DFT results

* Pd3AuSn2Sb6 in R-3, neutral Pd-on-Sn antisite, 24-atom cell, from the pure elements: MS0 (remark: doubtful: it includes the strain energy of another functional's geometry) energy of formation 0.75 eV
* ordered Zr0.25Ti0.75Te2 in R-3m, No. 166, ultrathin sheet, 1 layer: mTASK (remark: doubtful) density of states within about 0.2 eV of the Fermi energy 0.207 states/eV per atom